DFT results

1. cubic GeCo (space group #221), (110) surface, 4.1 Å thick layer: PBE WF 4.8 eV
2. orthorhombic ordered Ag₂S₀.₅Se₀.₅ (space group #38), As_{S} center, substituted fraction x = 1/4: PET-OMat-S (machine-learned potential) substitution energy E_sub 1.2 eV
3. TiVO4, sheet: LDA (remark: doubtful) electronic DOS in a window of about ±0.4 eV centered on the Fermi energy 0.507 states/eV per atom, spin polarization ratio near the Fermi energy 84.71 %
4. hexagonal CoCu intermetallic (space group #194), (101̄0) surface, 4.3 Å thick layer: PBEsol electronic DOS in a window of about ±0.2 eV centered on the Fermi energy 0.895 states/eV per atom, spin polarization ratio near the Fermi energy -60.94 %, largest local magnetic moment (spin contribution) 1.721 μ_B